[r²SCAN+rVV10] fcc Al (110)/orthorhombic Ba3P4 (010) interface (remark: this method failed a lab check: work of separation): separation work = 0.883 J/m²
[r²SCAN+rVV10] Im-3m Li(100) on I4/mmm Hf3Te2(001): separation work = 0.691 J/m², shortest interfacial contact distance = 2.58 Å, CPD = -0.995 eV